Compound; Case; Method; Remark; ¹¹⁵In quadrupole coupling C_Q (eQV_zz/h) [MHz]; Asymmetry η_Q of the quadrupole coupling tensor
amorphous InGaZnO4 of low density (5.53 g/cm³); "In atom (bonded to 4 O; 3.28 Å from the defect) at an O vacancy holding one H (charge +1; as H on metal; the missing O was bonded to 1 In, 1 Ga and 2 Zn; nearest metals Ga at 1.9 Å, Zn at 2.0 Å, In at 2.3 Å, Zn at 2.6 Å and Ga at 3.5 Å)"; r2SCAN meta-GGA; "such values missed their lab check, which had only other elements; a learned potential made the glass; the sign means little, as η is near 1"; 186; 0.99